Task: estimate the optB86b-vdW result for Ti4Zn in No. 139 (+2.4% biaxial strain in the (100) plane, other dimensions held).
Answer: density of states within about 0.2 eV of the Fermi level 1.388 states/eV per atom

Task: estimate the r2SCAN+SOC result for In4N3P in No. 156.
Answer: density of states within about 0.2 eV of the Fermi level 0.086 states/eV per atom

Q: What does vdW-DF3-opt1 give for Rh2IrAl3 in No. 123?
A: The density of states within about 0.2 eV of the Fermi level is 0.297 states/eV per atom.

Task: estimate the AM05 result for C54 TiSi2.
Answer: density of states within about 0.2 eV of the Fermi level 0.361 states/eV per atom

Q: What does rMS-RPBEl give for TiNbNi2Zn2 in P-3m1 (-1% uniaxial strain along [1-100])?
A: The density of states within about 0.2 eV of the Fermi level is 0.429 states/eV per atom.

Q: What does OFR2 give for AgAuIn2 in No. 164 (on the lattice of PdAuIn2)?
A: The density of states within about 0.2 eV of the Fermi level is 0.394 states/eV per atom and the mean Fermi velocity is 10.71 10⁵ m/s.

Q: What does DFT-LDA give for Zr2VB4 in Immm?
A: The density of states within about 0.2 eV of the Fermi level is 0.408 states/eV per atom.

Task: estimate the PBEsol+SOC result for Lu2Ga in No. 139 (on the lattice of Y2Ga).
Answer: density of states within about 0.2 eV of the Fermi level 0.806 states/eV per atom and mean Fermi velocity 3.376 10⁵ m/s

Task: estimate the HSE06 hybrid DFT result for AlGe in No. 36.
Answer: density of states within about 0.2 eV of the Fermi level 0.110 states/eV per atom

Q: What does DFT (PBEsol) give for La2PSe in No. 166?
A: The density of states within about 0.2 eV of the Fermi level is 0.392 states/eV per atom, the mean Fermi velocity is 6.092 10⁵ m/s, the shear modulus (Hill average) is 42.47 GPa, the Young's modulus (Hill average) is 107.8 GPa, the elastic constant C11 is 133.0 GPa and the elastic constant C12 is 41.31 GPa.

Q: What does DFT (PBEsol) give for LaIr in No. 166?
A: The density of states within about 0.2 eV of the Fermi level is 0.914 states/eV per atom.

Task: estimate the r2SCAN meta-GGA result for Zr2AlSi2 in Immm.
Answer: density of states within about 0.2 eV of the Fermi level 0.420 states/eV per atom, Drude plasma energy (mean over directions) 4.267 eV and resistivity times mean free path, ρλ (mean over directions) 16.06 10⁻¹⁶ Ω m²

Q: What does DFT (PBEsol) give for NbMo3C2N2 in No. 164?
A: The density of states within about 0.2 eV of the Fermi level is 0.276 states/eV per atom, the shear modulus (Hill average) is 238.4 GPa, the Young's modulus (Hill average) is 585.3 GPa, the elastic constant C11 is 611.0 GPa, the elastic constant C12 is 209.6 GPa and the elastic constant C13 is 196.1 GPa.

Task: estimate the HSE03+SOC result for BaRhZn2 in No. 166.
Answer: density of states within about 0.2 eV of the Fermi level 0.408 states/eV per atom

Task: estimate the TASK result for AlTe in No. 194.
Answer: density of states within about 0.2 eV of the Fermi level 0.227 states/eV per atom and mean Fermi velocity 10.60 10⁵ m/s

Q: What does r2SCAN meta-GGA give for La3CSb in Pm-3m?
A: The density of states within about 0.2 eV of the Fermi level is 0.704 states/eV per atom, the Drude plasma energy (mean over directions) is 4.229 eV and the resistivity times mean free path, ρλ (mean over directions) is 14.53 10⁻¹⁶ Ω m².